| Compound | Symmetry | System | Theory | Remark | Result |
|---|---|---|---|---|---|
| tetragonal AuAlF₅ (gold aluminum fluoride) | P4/n | - | rVV10 | without LO-TO splitting | highest phonon wavenumber at q = 0 (without LO–TO splitting) 728 cm⁻¹ |
| Sc2SSe2 | C2/m | - | evGW@r²SCAN | - | calculated lowest direct bandgap 3.302 eV |
| double perovskite LiLa₂NbO₆ | - | +2.4% (001) biaxial strain | SevenNet-0 (machine-learned potential) | - | cell volume per atom 13.6 Å3/atom |
| ZnNbVO6 | Cm | +1% uniaxial strain along [100] | DFT-LDA | - | hole effective mass (harmonic mean over directions) 1.845 mₑ |
| monoclinic Li₄SiGeS₆ | Cm | -1.5% (001) biaxial strain | RS-DDH | - | calculated band-gap energy 2.87 eV |
| orthorhombic Y₄PdAl₃ intermetallic | Pmm2 | - | PET-OMat-S (machine-learned potential) | - | cell volume per atom 24.2 Å3/atom |
| Al2TiO5 | Pnnm | on the lattice of Al2SiO5 | r²SCAN | - | hole effective mass (harmonic mean over directions) 2.703 mₑ |
| rhombohedral Ga₂Al₂BAs₅ | R3m | -3.6% [0001] uniaxial strain | GGA-PBEsol | - | strain-induced change in total energy 12.98 meV atom⁻¹; applied uniaxial stress (σ > 0 for tension) -5.433 GPa |
| monoclinic copper trifluoride (CuF₃) | C2/m | shear strain of +4.5% between the [010] and [001] directions | MACE-MPA-0+D3(BJ) (machine-learned potential) | - | strain-induced change in total energy 0.779 meV atom⁻¹; τ_shear 0.407 GPa |
| tetragonal HfSc₂Cu intermetallic | P4/mmm | - | GGA-PBEsol | - | density ρ 7.125 g/cm^3; mean NN distance 2.882 angstrom; unit-cell edge length a 3.137 angstrom; c 7.859 angstrom; average distance from the Sc site to its 13 nearest neighbors 3.055 angstrom |
| Ni3Sn-type Ti₃In | - | +0.5% (0001) biaxial strain | GGA-PBEsol | - | cell volume per atom 17.5 Å3/atom |
| tetragonal CIN | P4/nmm | - | r²SCAN+rVV10 | - | hole effective mass (harmonic mean over directions) 1.482 mₑ |